PBE0-D3(BJ)//ωB97X-D3(BJ) predicts that the gas-phase ion-pair formation e⁻ + HfCp(NMe2)2 → HfCp(NMe2)⁺ (rearranged) + NMe2⁻ + e⁻ (remark: not checked against measurements) has a 0 K thermochemical limit for the reaction of 8.84 eV.

PBEsol gives NaCl-type MgO with 2 Be substituted for Mg per 16 formula units (one quasi-random cell, (001) film at -1% biaxial strain, space group P1, pseudocubic axes a ≤ b) (remark: the same calculation in r2SCAN+rVV10 missed its lab check; r2SCAN+rVV10 missed a lab check of how strain shifts anatase's soft mode) an ω$_{soft}$ (E ∥ a) of 453 cm⁻¹, a frequency of the soft mode polarized along b of 388 cm⁻¹, a soft-mode frequency (E ∥ c) of 388 cm⁻¹, a soft-mode share of the a-axis lattice permittivity of 0.12, a soft-mode share of the b-axis lattice permittivity of 0.10 and a Δε$_{soft}$/ε$_{ion}$ along c of 0.09.

LDA gives wurtzite AlN alloyed with Lu at 33.3% of the cation sites ((0001) film at 0% biaxial strain, one quasi-random Al32Lu16N48 cell) (remark: the same calculation in HSE06 missed its lab check) a calculated energy gap (counting any defect levels) of 3.1 eV.

HISS gives interstitial H near the interface of amorphous Al2O3 on β-Ga2O3(-201) (1.1 Å into the amorphous Al2O3 from interface 2, bonded to 1 O at charge +1, bonded to 1 Ga at charge -1) (remark: one site in one model; the same calculation in HSE06 missed its lab check) a (+1/-1) trap energy level above the β-Ga$_{2}$O$_{3}$ valence band (E$_{T}$ − E$_{V}$) of 4.64 eV.